First-principles data

r²SCAN+rVV10 gives the reaction [C3H3N2]* + Ru(EtCp)2 → EtCp* + [C3H3N2]Ru(EtCp)* (Ru(EtCp)2 = bis(ethylcyclopentadienyl)ruthenium) at a full inhibitor layer of imidazole (bound by imidazole → C3H3N2* + ½ H2; 3.9 per nm²) on bare TiN(100) (1.78 nm² cell) (remark: not checked against measurements; other bonds change too) a reaction energy (from the separated reactants to the adsorbed products) of -0.39 eV.
rev-vdW-DF2//r²SCAN+rVV10 predicts that the reaction Hf(NMe2)4 → HfC8H24N4(H)* (in which the surface's O-H bond parts, with what it took from the surface in brackets; Hf(NMe2)4 = tetrakis(dimethylamido)hafnium) at a full inhibitor layer of dichlorodimethylsilane (bound by SiMe2Cl2 + H* → SiC2H6Cl* + HCl; 3.3 per nm²), less one molecule per cell, on amorphous HfO2 with 6.7×10¹⁴ OH/cm² (supercell area of 1.19 nm²) (remark: not checked against measurements; a product has no bond to the surface, and might desorb; one patch of a glass that a learned potential made) has a reaction energy (from the separated reactants to the adsorbed products) of -0.44 eV.
optB88-vdW//r²SCAN+rVV10 gives the reaction HfCp2Me2 → C12H15Hf* + H* (by C-H scission; HfCp2Me2 = bis(cyclopentadienyl)dimethylhafnium) at a full inhibitor layer of butanethiol (bound by BuSH → C4H9S* + ½ H2; 5.7 per nm²), less one molecule per cell, on clean (0001) facet of Ru (supercell area of 1.57 nm²) (remark: not checked against measurements; the inhibitors move aside, over an unknown barrier) a reaction energy (from the separated reactants to the adsorbed products) of 0.58 eV.
r²SCAN+rVV10 predicts that the reaction Ru(chd)(CO)3 → Ru(chd)(CO)2* + CO* (Ru(chd)(CO)3 = tricarbonyl(1,3-cyclohexadiene)ruthenium) at a full inhibitor layer of acetic acid (bound by AcOH → C2H3O2* + ½ H2; 6.7 per nm²), less one molecule per cell, on clean (111) facet of Cu (supercell area of 1.48 nm²) (remark: not checked against measurements) has a reaction energy (from the separated reactants to the adsorbed products) of 0.12 eV.